HSE06 predicts that KInP2S6 [Imm2] (remark: doubtful: it includes the strain energy of another functional's geometry) has an excess enthalpy over a mechanical mixture of Immm InPS₃ and Immm KPS₃ of -2.467 meV per atom.